Calculated properties

Within PBEsol on HSE06 geometries, a S–vacancy defect pair (S(As)–V(Ga)) in zinc-blende gallium(III) arsenide (charge -1, spin 1/2, about Cs symmetry) is found to have a net spin on all the As atoms of 0.81 electrons, a net spin on all the Ga atoms of 0.18 electrons and a net spin on all the S atoms of 0.01 electrons.